{"compound": "Ba2Au3", "space_group": "R-3m", "method": "HSE06", "density of states N(E) averaged over approximately E_F ± 0.2 eV [states/eV per atom]": 0.472}